{"compound": "ordered ZnS0.6Te0.2Se0.2", "space_group": "P1, #1", "method": "r²SCAN+SOC", "remark": "doubtful: it includes the strain energy of another functional's geometry", "energy relative to the composition-weighted average of Zn5S3Se2 and Zn5S3Te2 in their C2 forms [meV atom⁻¹]": 4.050}